We ran DFT (LDA) on Mg-doped polar orthorhombic (Pca2_1) HfO₂ with Mg on 3.12% of cation sites, compensating vacancies on 1.56% and uncompensated vacancies on 1.56% of the O sites (stress-free, one quasi-random Hf31MgO62 cell, uniform polarization reversal through the tetragonal structure) (remark: the same calculation in r2SCAN+rVV10 missed its lab check; real films switch at far lower fields) and found that its intrinsic coercive field from the path's steepest slope (forward) is 16.1 MV/cm and its intrinsic coercive field from the path's steepest slope (backward) is 14.5 MV/cm.
We ran PBE0-D3(BJ)/SMD//B3LYP-D4 on the aqueous cleavage of the Si-N bond of SiF3-N(SiH3)2 (a cluster model of silicon nitride) by OH⁻ (1 further explicit water, etchant at 1 mol/L, associative path) (remark: this method missed its lab check; with so few waters the separated reactants lie too high, so the etchant seems too reactive) and found that its Gibbs energy of the reactant complex relative to the separated reactants (25 °C) is 29.7 kJ/mol, its Gibbs energy of the intermediate relative to the separated reactants (adduct, 25 °C) is -102.1 kJ/mol, its Gibbs energy of the second transition state relative to the separated reactants (Si-N breaks and 2 H transfers, 25 °C) is -15.9 kJ/mol and its Gibbs energy of the product complex relative to the separated reactants (25 °C) is -117.5 kJ/mol.
When an O atom (bonded to 1 In and 2 Ga; 3.97 Å from the defect) at an O vacancy holding one H (charge +1; as H on metal; the missing O was bonded to 1 In, 1 Ga and 2 Zn; nearest metals Zn at 1.9 Å, Zn at 2.0 Å, Ga at 2.1 Å, In at 2.4 Å and In at 3.3 Å) in amorphous In-Ga-Zn oxide (In:Ga:Zn = 2:3:1) is calculated with HSE06 on r2SCAN geometries (remark: such values missed their lab check; a learned potential made the glass), the quadrupole coupling C_Q of ¹⁷O is 4.90 MHz.
When near-interfacial O_i defect in an a-Al₂O₃/a-InGaZnO₄ stack (6.0 Å into the amorphous InGaZnO4 from interface 2, bonded to 2 O at charge +2, bonded to 1 Ga + 3 In + 1 Zn at charge -2) is calculated with DFT-HSE06 (remark: one site in one model), the net spin moment (charge state +1) is 1 μB, the length of the O atom's shortest bond, to O (charge state +1) is 1.313 Å, the intrinsic atomic orbital (IAO) charge of the O atom (charge state +1) is -0.22 e and the largest Hirshfeld spin of one atom, on O (charge state +1) is 0.58 μB.
We ran DFT-r2SCAN on an In atom (bonded to 6 O at 2.10 to 2.60 Å) in amorphous indium gallium oxide with an atomic In:Ga ratio of 2:1 (defect-free, quenched sample 3) (remark: such values missed their lab check, which had only other elements; a learned potential made the glass) and found that its quadrupole coupling C_Q of ¹¹⁵In is 117 MHz and its field-gradient asymmetry η is 0.46.
We ran r2SCAN ΔSCF on r2SCAN+rVV10 geometries on a C atom (in C8H17N2Ni; bonded to 3 H and C; 1.1 Å above the adsorbate-free surface's top heavy atom) of the adsorbed product of the step O-H* + Ni(iPr-amd)2 → O-Ni(iPr-amd)* + HiPr-amd (iPr-amd = N,N'-diisopropylacetamidinato) on silanol-terminated SiO₂ (α-cristobalite, (101) face) with 4.9 single ≡Si–OH sites per nm² (coverage 0.61 per nm²) (remark: its lab check passed, but had no case like this; the product may have lower forms) and found that its core-level C 1s binding energy (from the vacuum level of the adsorbate-free surface, calibrated to one measured line) is 289.88 eV.
When a P atom (in ClP; bonded to Cl, and to 2 O of the surface) of reacted PCl3 (split into ClP (on O) and 2 × Cl (on Zr)) on OH-terminated m-ZrO₂(1̄11) (4.5 bridging OH nm⁻²) (coverage 0.75 per nm²) is calculated with PBEsol ΔSCF on r2SCAN+rVV10 geometries (remark: not checked against measurements; other products may be lower), the core-level P 2p3/2 binding-energy shift (relative to P bonded to 3 Cl in gaseous PCl3) is -2.42 eV.
When the reaction N-H* + Cu(hfac)(vtms) → N-Cu(vtms)* + Hhfac (first ligand exchange; vtms = vinyltrimethylsilane) on (0001) surface of β-Si₃N₄ covered with NH₂ (6.0 nm⁻²) and NH (6.0 nm⁻²) (1.50 nm² cell) is calculated with r2SCAN+rVV10, the zero-point correction to the adsorption energy before reaction is -0.01 eV and the zero-point correction to the reaction energy (from the separated reactants to the separated products) is -0.02 eV.